Simulation summary

Crystal  Case  Method  Remark  Mean abs(C_Q) for ²H over 24 sites [MHz]  Magnitude of the ²H NQCC C_Q, lowest of 24 sites [MHz]  max. absolute ²H QCC (C_Q, 24 sites) [MHz]  Spread (1 s.d.) in the absolute value of the nuclear quadrupole coupling constant C_Q of ²H among 24 sites [MHz]  Size of the quadrupole coupling C_Q of ²H (mean over the 5 sites where it's bonded to 1 Ga) [MHz]  Size of the quadrupole coupling C_Q of ²H (mean over the 6 sites where it's bonded to 1 Ga and 1 Zn) [MHz]
amorphous InGaZnO4 of low density (4.75 g/cm³)  H on metal at an O vacancy holding one H (charge -1; with two electrons trapped on metals)  LAK on r2SCAN geometries  such values missed their lab check, which had only other elements; a learned potential made the glass; some sites may ionize in a larger cell; some sites aren't minima in HSE06; some sites include a lasting rearrangement of the glass; most sites are probably less stable than at charge +1  0.074  0.047  0.102  0.014  0.078  0.080